Calculated properties

crystal, case, method, binding energy of the lowest direct exciton [eV], reflectance at 589 nm [%], refractive index at 589 nm
zircon scandium vanadate, "-3.6% strain along [001], no Poisson relaxation", HSE06+BSE, 0.494, 15.40, 2.292